crystal  space group  system  functional  strain along the (0001) plane normal [%]
Cd1 Mg1 O3 Zn1  P3m1  (0001)-plane biaxial strain: -0.5%  r²SCAN  0.386
In1 S2 Sc1  R3m  (0001)-plane biaxial strain: -2.4%  HSE06  1.036
Zr3N4  R-3m  -0.8% biaxial strain in the (0001) plane  r²SCAN  0.737
B1 Ba1 Br1 O3 Pb1  P3  (0001)-plane biaxial strain: +1.2%  r²SCAN  -1.200
Al1 B2 N3  P63mc  (0001)-plane biaxial strain: -1.5%  r²SCAN  0.351
Ti2AlN  P63/mmc  -1% biaxial strain in the (0001) plane  r²SCAN  0.599
ordered CdS0.4Se0.6  R3m  (0001)-plane biaxial strain: -1%  HSE06  0.841
4Hb-tantalum disulfide  -  (0001)-plane biaxial strain: +1%  r²SCAN+D3(BJ)  -0.399
Cd1 Mg1 S3 Zn1  P3m1  (0001)-plane biaxial strain: -3.6%  r²SCAN  2.711
Al1 B4 N3 P2  R3m  (0001)-plane biaxial strain: -2%  r²SCAN  0.508
Ge2 Pb2 S1 Te3  R3m  (0001)-plane biaxial strain: +3.6%  HSE06  -3.848
Ca2 La1 O6 Ta1  R-3  (0001)-plane biaxial strain: -0.8%  r²SCAN  0.627
Ti6HfAl  P-6m2  -0.5% biaxial strain in the (0001) plane  r²SCAN  0.334
Ga2SeS  R3m  +2% biaxial strain in the (0001) plane  r²SCAN+D3(BJ)  -1.289
CaMg2Sb2  P-3m1  +3% biaxial strain in the (0001) plane  PBEsol  -2.001
Cd2 Mg1 O3  P-3m1  (0001)-plane biaxial strain: +0.75%  r²SCAN  -0.594
ordered Ge0.1Sn0.9  R3m  (0001)-plane biaxial strain: -1.5%  r²SCAN  0.786
F2 Fr1 K1  R-3m  (0001)-plane biaxial strain: -1.2%  r²SCAN  1.219
F6 Fe1 V1  R-3  (0001)-plane biaxial strain: -2%  PBEsol  0.604
HfZrPtSe6  P3m1  +1% biaxial strain in the (0001) plane  r²SCAN+rVV10  -0.736
ordered Mg0.5Cd0.5O  R-3m  (0001)-plane biaxial strain: +1.6%  r²SCAN  -1.075
Cs3 Mo1 Na1 O8 W1  P3m1  (0001)-plane biaxial strain: +1%  r²SCAN  -0.226
strontium hafnate  R-3  (0001)-plane biaxial strain: +2%  r²SCAN  -1.702
2H-niobium disulfide  -  (0001)-plane biaxial strain: +1.2%  r²SCAN+D3(BJ)  -0.594
delafossite PdCoO2  -  (0001)-plane biaxial strain: +2.4%  r²SCAN  -1.097
Ge5 S1 Se2 Te2  R3m  (0001)-plane biaxial strain: -1%  r²SCAN  1.731
In2 S3 Sb2 Se3  R3m  (0001)-plane biaxial strain: +2%  r²SCAN+D3(BJ)  -2.068
Hf2Mn3Ga  R-3m  +1% biaxial strain in the (0001) plane  r²SCAN  -0.757
Be1 S2 Zn1  R3m  (0001)-plane biaxial strain: +1.6%  r²SCAN  -0.779
SnC  P3m1  +0.8% biaxial strain in the (0001) plane  r²SCAN  -0.276
Mo2 Ti3  R-3m  (0001)-plane biaxial strain: +2%  r²SCAN  -1.580
Se1 Te5 Zr3  P3m1  (0001)-plane biaxial strain: +0.8%  r²SCAN+D3(BJ)  -0.366